First-principles data

With r2SCAN, we obtain for Sr₂PtGa₃Al₄ (space group P-4m2) an electrons per atom (filled shells, Pt 5d) of 9.1, a band centre from the Fermi level (filled shells, Pt 5d) of -3.56 eV, an electrons per atom (filled shells, Ga 4s) of 1.1, a band centre from the Fermi level (filled shells, Ga 4s) of -6.78 eV, an electrons per atom (filled shells, Ga 4p) of 2.6 and a band centre from the Fermi level (filled shells, Ga 4p) of -2.94 eV.
Calculations on LaCeSi₃ (space group Cmcm) with r2SCAN yield an electrons per atom (filled shells, Ce 4f) of 1.1, a band centre from the Fermi level (filled shells, Ce 4f) of -0.39 eV, an electrons per atom (filled shells, Si 3p) of 2.8 and a band centre from the Fermi level (filled shells, Si 3p) of -3.44 eV.
Calculations on AlAm3O5 (space group I4/mcm) with r2SCAN yield an electrons per atom (filled shells, O 2p) of 4.9 and a band centre from the Fermi level (filled shells, O 2p) of -5.28 eV.
Calculations on Pt2Te4Cl (space group R-3m) with r2SCAN+rVV10 yield an electrons per atom (filled shells, Cl 3p) of 5.5 and a band centre from the Fermi level (filled shells, Cl 3p) of -2.66 eV.
With r2SCAN, we obtain for Sc8Co2Ru (space group C2/m) an electrons per atom (filled shells, Sc 3d) of 1.9, a band centre from the Fermi level (filled shells, Sc 3d) of -1.42 eV, an electrons per atom (filled shells, Co 3d) of 8.0, a band centre from the Fermi level (filled shells, Co 3d) of -1.49 eV, an electrons per atom (filled shells, Ru 4d) of 7.6 and a band centre from the Fermi level (filled shells, Ru 4d) of -2.13 eV.
Calculations on SnRuTe (space group P2₁/c) with r2SCAN yield an electrons per atom (filled shells, Sn 5s) of 1.5, a band centre from the valence band top (filled shells, Sn 5s) of -6.87 eV, an electrons per atom (filled shells, Sn 5p) of 2.4, a band centre from the valence band top (filled shells, Sn 5p) of -2.85 eV, an electrons per atom (filled shells, Ru 4d) of 7.5 and a band centre from the valence band top (filled shells, Ru 4d) of -2.03 eV.
With r2SCAN, we obtain for YTiNi₂ (space group P4/mmm) an electrons per atom (filled shells, Y 4d) of 2.3, a band centre from the Fermi level (filled shells, Y 4d) of -2.01 eV, an electrons per atom (filled shells, Ti 3d) of 2.9, a band centre from the Fermi level (filled shells, Ti 3d) of -2.25 eV, an electrons per atom (filled shells, Ni 3d) of 8.8 and a band centre from the Fermi level (filled shells, Ni 3d) of -2.14 eV.
With r2SCAN, we obtain for La3FeAl3Ge2 (space group P-62m) an electrons per atom (filled shells, Al 3p) of 2.1, a band centre from the Fermi level (filled shells, Al 3p) of -2.80 eV, an electrons per atom (filled shells, Ge 4s) of 1.3, a band centre from the Fermi level (filled shells, Ge 4s) of -8.33 eV, an electrons per atom (filled shells, Ge 4p) of 2.9 and a band centre from the Fermi level (filled shells, Ge 4p) of -2.17 eV.